Simulation summary

According to DFT (PBEsol), CuPd3Mn4 [#123] (remark: not the ground state) has a lowest optical phonon at the zone centre (negative if imaginary) of 76.71 cm⁻¹.

At the HSEsol+SOC level, AgKO2 [#15] shows a lowest optical phonon at the zone centre (negative if imaginary) of 100.6 cm⁻¹.